Computed values

formula & symmetry & case & theory & remark & bulk modulus [GPa] \\
\hline
KCsGe$_2$H$_6$ & Pm & - & PET-OMat-S (machine-learned potential) & - & 10 \\
A15 V3Au & Pm-3n & - & PET-OMat-S (machine-learned potential) & - & 177 \\
Hf2NbSn & Cmcm & - & PBEsol & - & 134 \\
strontium copper gold antimonide (Sr$_4$CuAuSb$_2$) & P4/mmm & - & vdW-DF3-opt2 & - & 40 \\
SrBa$_3$Ge$_2$O$_8$ & Amm2 & - & MACE-MPA-0 (machine-learned potential) & - & 92 \\
Sc$_3$Te$_2$Se$_2$ & C2/m & - & r²SCAN & - & 54 \\
Cd$_3$Be$_2$S$_4$Te & R3m & - & PET-OMat-S (machine-learned potential) & - & 56 \\
LaBiCu2O4 & P-3m1 & on the lattice of LaYCu2O4 & r²SCAN & - & 137 \\
In$_2$Cu$_2$NiPdZr$_2$ & P$\bar{4}$m2 & - & PET-OMat-S (machine-learned potential) & - & 126 \\
Fe-Co-Zn compound FeCo$_5$Zn$_2$ & I4/mmm & - & MACE-MPA-0 (machine-learned potential) & - & 175 \\
Mg-Ti-Fe compound MgTiFe$_4$ & F$\bar{4}$3m & - & r2SCAN+rVV10 & doubtful & 108 \\
cesium magnesium germanide (Cs$_2$MgGe) & Cmcm & with the lattice vectors of Cs$_2$MgPb & SOGGA & - & 6 \\